First-principles data

crystal	case	functional	remark	result
uncovered (111) face of rhodium	F atom (bonded to C) of intact adsorbed CF, coverage 1.01 per nm²	RPBE ΔSCF on r²SCAN+rVV10 geometries	its lab check passed, but had no case like this	core-level F 1s binding energy (from the Fermi level, calibrated to one measured line) 685.80 eV
dried a-SiO2 slab with a free OH coverage of 1.4 nm⁻² and strained Si exposed at the surface	F atom (in FN; bonded to N; accepting an H bond from O) of reacted NF3 (split into FNO (with O from the slab, with no bond to the surface) and 2 × F (on Si)), coverage 0.69 per nm²	r²SCAN ΔSCF on r²SCAN+rVV10 geometries	its lab check passed, but had no case like this; one small patch, and a learned potential made the glass; the surface is metastable, as it has a lower form; other products may be lower; less sure, as electrons probably drifted into a level that the hole pulls down	core-level F 1s binding energy (from the vacuum level of the adsorbate-free surface, calibrated to one measured line) 690.29 eV
adsorbate-free (111) surface of CoSi2 with Si/Co/Si as its top three atomic layers	F atom (in F4Mo; bonded to Mo; one of 3 alike) of reacted MoF6 (split into F4Mo (on Co and Si) and 2 × F (on Si)), coverage 0.91 per nm²	PBEsol ΔSCF on r²SCAN+rVV10 geometries	its lab check passed, but had no case like this; other products may be lower	core-level F 1s binding energy (from the Fermi level, calibrated to one measured line) 684.42 eV
clean monoclinic ZrO2(-111) surface	F atom (bonded to 2 Zr of the surface) of reacted XeF2 (split into Xe (on Zr) and 2 × F (on Zr)), coverage 0.75 per nm²	r²SCAN ΔSCF on r²SCAN+rVV10 geometries	its lab check passed, but had no case like this; other products may be lower	core-level F 1s binding energy (from the vacuum level of the adsorbate-free surface, calibrated to one measured line) 689.90 eV
clean (0001)-oriented α-Al2O3 surface	F atom (bonded to C, and to Al of the surface) of intact adsorbed CHF3, coverage 0.73 per nm²	HSE06 ΔSCF on r²SCAN+rVV10 geometries	its lab check passed, but had no case like this	core-level F 1s binding energy (from the vacuum level of the adsorbate-free surface, calibrated to one measured line) 694.11 eV
fluorinated monoclinic HfO2(-111), with 18.3 F per nm²	surface F atom (bonded to Hf, and to Al of the adsorbate; 0.1 Å above the adsorbate-free surface's top heavy atom; one of 2 alike) beside reacted AlMe3 (split into CH3Al (on F) and C2H6 (with no bond to the surface)), coverage 0.76 per nm²	HSE06 ΔSCF on r²SCAN+rVV10 geometries	its lab check passed, but had no case like this; the surface is metastable, as it has a lower form; other products may be lower	core-level F 1s binding energy (from the vacuum level of the adsorbate-free surface, calibrated to one measured line) 693.96 eV
uncovered (111) face of iridium	F atom (bonded to C; one of 3 alike) of intact adsorbed CF3COOH, coverage 0.98 per nm²	r²SCAN ΔSCF on r²SCAN+rVV10 geometries	its lab check passed, but had no case like this	core-level F 1s binding energy (from the Fermi level, calibrated to one measured line) 686.88 eV
Mo(110)-(2×1)-O (θ = 1/2, 3-fold hollow sites)	F atom (bonded to B, and to Mo of the surface) of intact adsorbed BF3, coverage 0.89 per nm²	r²SCAN ΔSCF on r²SCAN+rVV10 geometries	its lab check passed, but had no case like this	core-level F 1s binding energy (from the Fermi level, calibrated to one measured line) 685.47 eV
bare Si(100) in the p(2×2) buckled-dimer reconstruction	F atom (bonded to Si of the surface; one of 2 alike) of reacted XeF2 (split into Xe (with no bond to the surface) and 2 × F (on Si)), coverage 0.85 per nm²	r²SCAN ΔSCF on r²SCAN+rVV10 geometries	its lab check passed, but had no case like this; other products may be lower	core-level F 1s binding energy (from the vacuum level of the adsorbate-free surface, calibrated to one measured line) 690.45 eV
GaN(0001), with three F for every four top Ga atoms	surface F atom (bonded to 2 Ga; 0.5 Å below the surface's top heavy atom; one of 6 alike)	PBEsol ΔSCF on r²SCAN+rVV10 geometries	its lab check passed, but had no case like this; the slab has an unscreened polarization field	core-level F 1s binding energy (from the vacuum level, calibrated to one measured line) 691.24 eV
uncovered (110) face of tungsten	F atom (bonded to 2 W of the surface) of adsorbed atomic F, coverage 0.88 per nm²	PBEsol ΔSCF on r²SCAN+rVV10 geometries	its lab check passed, but had no case like this	core-level F 1s binding energy (from the Fermi level, calibrated to one measured line) 684.37 eV
bare non-crystalline InGaZnO4	F atom (bonded to C; F-C 1.39 Å) of intact adsorbed hexafluorobutadiene, coverage 0.86 per nm²	r²SCAN ΔSCF on r²SCAN+rVV10 geometries	its lab check passed, but had no case like this; one small patch, and a learned potential made the glass; a bond of the surface opens	core-level F 1s binding energy (from the vacuum level of the adsorbate-free surface, calibrated to one measured line) 691.46 eV
Ru(0001) surface with a 1/4 ML p(2×2) oxygen adlayer in hcp hollow sites	F atom (bonded to Ru of the surface) of adsorbed atomic F, coverage 0.99 per nm²	r²SCAN ΔSCF on r²SCAN+rVV10 geometries	its lab check passed, but had no case like this	core-level F 1s binding energy (from the Fermi level, calibrated to one measured line) 681.98 eV
Al2O3 (amorphous) on In2O3(001) (bixbyite)	added F atom (bonded to 2 In at 2.10 to 2.38 Å with an angle of 100°; 0.3 Å into the bixbyite In2O3 from the interface) at an O vacancy with added 2 F (charge 0; 0.8 Å into the amorphous Al2O3 from the interface) in a stack	HSE06 ΔSCF	atoms' shifts narrowly missed their lab check; one small model of the interface; includes a wider rearrangement of the stack	core-level F 1s binding energy (from the valence band maximum of bixbyite In2O3, calibrated to one measured line) 681.32 eV
bare RuAl(110)	F atom (bonded to Ta, and to Ru of the surface; one of 2 alike) of intact adsorbed TaF5, coverage 1.00 per nm²	PBEsol ΔSCF on r²SCAN+rVV10 geometries	its lab check passed, but had no case like this	core-level F 1s binding energy (from the Fermi level, calibrated to one measured line) 684.40 eV
clean (010) face of orthorhombic NiSi (Pnma, shortest axis b)	F atom (in F5Mo; bonded to Mo, and to Ni of the surface) of reacted MoF6 (split into F4Mo (on Ni and Si) and 2 × F (on Si)), coverage 0.89 per nm²	PBEsol ΔSCF on r²SCAN+rVV10 geometries	its lab check passed, but had no case like this; the thin slab distorts; the surface is metastable, as it has a lower form; other products may be lower	core-level F 1s binding energy (from the Fermi level, calibrated to one measured line) 684.11 eV
TiN(100) (clean surface)	F atom (bonded to Ti of the surface; one of 2 alike) of reacted F2 (split into 2 × F (on Ti)), coverage 0.86 per nm²	PBEsol ΔSCF on r²SCAN+rVV10 geometries	its lab check passed, but had no case like this; other products may be lower	core-level F 1s binding energy (from the Fermi level, calibrated to one measured line) 683.84 eV
(0001)-oriented β-Si3N4 with surface concentrations of 6.0 × 10¹⁴ NH2/cm² and 6.0 × 10¹⁴ NH/cm²	F atom (in F5Mo; bonded to Mo; 4.0 Å above the adsorbate-free surface's top heavy atom) of reacted MoF6 (split into F5H2MoN (with NH2 from the slab, with no bond to the surface) and F (on Si)), coverage 0.67 per nm²	r²SCAN ΔSCF on r²SCAN+rVV10 geometries	its lab check passed, but had no case like this; other products may be lower; less sure, as electrons probably drifted into a level that the hole pulls down; a charge-transfer final state, so the main line may lie higher	core-level F 1s binding energy (from the vacuum level of the adsorbate-free surface, calibrated to one measured line) 688.42 eV
AlN(0001), with NH2 on three in four of the top Al atoms and NH3 on the rest	F atom (in CHF2; bonded to C; accepting 2 H bonds from N; one of 2 alike) of reacted CF2 (turned into CHF2 (with H from the slab, on N)), coverage 1.00 per nm²	PBEsol ΔSCF on r²SCAN+rVV10 geometries	its lab check passed, but had no case like this; the slab has an unscreened polarization field; the slab's own field lowers the top's lines by roughly 0.55 eV against the substrate's; other products may be lower	core-level F 1s binding energy (from the vacuum level of the adsorbate-free surface, calibrated to one measured line) 690.36 eV
clean (001) face of TiSi2 in the C54 structure	F atom (in C4F5; bonded to C; F-C 1.36 Å; one of 4 alike) of reacted octafluorocyclobutane (split into F (on Ti), C4F5 (on Ti) and 2 × F (on Si and Ti)), coverage 0.64 per nm²	r²SCAN ΔSCF on r²SCAN+rVV10 geometries	its lab check passed, but had no case like this; the thin slab distorts; the surface is metastable, as it has a lower form; other products may be lower	core-level F 1s binding energy (from the Fermi level, calibrated to one measured line) 686.67 eV
uncovered (0001) face of cobalt	F atom (bonded to 3 Co of the surface; one of 2 alike) of reacted SF6 (split into F4S (on Co) and 2 × F (on Co)), coverage 1.19 per nm²	PBEsol ΔSCF on r²SCAN+rVV10 geometries	its lab check passed, but had no case like this; other products may be lower	core-level F 1s binding energy (from the Fermi level, calibrated to one measured line) 683.87 eV